Simulation summary

We ran ωB97M-V/SMD//B3LYP-D4 with no outer waters on [WO₂(C₂H₄O₂)(OH)(H₂O)]⁻ in aqueous solution (distorted octahedral, singlet, ligand bound by 2 alcohol O; ligand, in any protonation state: ethylene glycol) and found that its IAO partial charge of W is 2.04 e, its intrinsic atomic orbital charge on the ethylene glycol ligand is -1.02 e, its mean q_IAO per oxo ligand is -0.81 e, its hydroxo ligand charge q(OH) from IAO population analysis is -0.47 e, its net charge of the inner-sphere water molecule in the intrinsic atomic orbital basis is 0.08 e and its charge of the most positive hydrogen atom in the intrinsic atomic orbital basis is 0.421 e.
When [WO₃(C₂H₃NO₂)]²⁻(aq) (distorted trigonal bipyramidal, singlet, ligand bound by 1 O on N and 1 carbonyl O; ligand, in any protonation state: acetohydroxamate) is calculated with ωB97M-V/SMD//B3LYP-D4 with no outer waters, the IAO partial charge of W is 1.98 e, the intrinsic atomic orbital charge on the acetohydroxamate ligand is -1.23 e and the mean q_IAO per oxo ligand is -0.92 e.